Computed values

clean molybdenum (110) versus OH-terminated amorphous SiO₂ (4.1 OH/nm²), initial uptake of MoOCl4 after the inhibitor acetylacetone (enol) (100 Pa; a layer with a one-molecule gap in each cell wherever it stays), precursor pressure at the surface 10 Pa | transition-state theory on r2SCAN+rVV10 (no better than guessing on published processes) (remark: this method missed its lab check on sticking probabilities; first steps on ideal surfaces, not a film's selectivity; one patch of a glass that a learned potential made; the slab has a lower form; this approach missed its lab check on selectivity; uptake on Mo(110) may be too high) | log10 of the uptake rate on Mo(110) over that on SiO2 (250 °C) 1.2 | log10 of the uptake rate on Mo(110) over that on SiO2 (400 °C) 1.8 | log10 of the uptake rate on Mo(110) over that on SiO2 (550 °C) 2.3